## CaPt2Al (space group P63/mmc)
r2SCAN meta-GGA results
DOS(EF) (with SOC): 0.37 per eV per atom
binding energy per atom relative to free atoms (SOC included): 4.96 eV atom⁻¹

## calcium sulphite (space group #14)
r2SCAN meta-GGA results
EFG Vzz (Ca): -1.96 ×10²¹ V/m²
electric field gradient asymmetry η at the calcium nucleus: 0.74
Ca NQCC (absolute value): 1.93 MHz
position of the highest-frequency peak in the calcium NQR spectrum: 0.390 MHz
EFG Vzz (S): -20.9 ×10²¹ V/m²
electric field gradient asymmetry η at the sulfur nucleus: 0.03

## Cl7 Ru1 Tl3 (space group #8)
r2SCAN+rVV10 shifted to the HSE06 gap results
static refractive index n(0): 2.40
ε∞: 5.77
refractive index at 589 nm: 2.70
long-wavelength birefringence: 0.301
refractive-index anisotropy at 589 nm: 1.195
photon energy at which the direct absorption coefficient reaches 1 μm⁻¹: 1.54 eV

## Rh2 Zn13 (space group #2)
r2SCAN meta-GGA results
V/N: 14.1 Å³ per atom